Simulation summary

[r²SCAN, harmonic] CaAuPb [F-43m]: lowest zone-center optical phonon frequency from r2SCAN (imaginary modes shown as negative) = 83 cm^-1, highest Γ-point phonon frequency without LO-TO splitting (r2SCAN) = 175 cm^-1, lowest r2SCAN vibrational frequency among modes that double the unit cell (negative for an imaginary mode) = 45 cm^-1, r2SCAN most negative phonon frequency (0 if no imaginary modes) = 0 cm^-1, maximum phonon energy ħω_max (r²SCAN) = 177 cm^-1, mean phonon wavenumber at the r²SCAN level = 99 cm^-1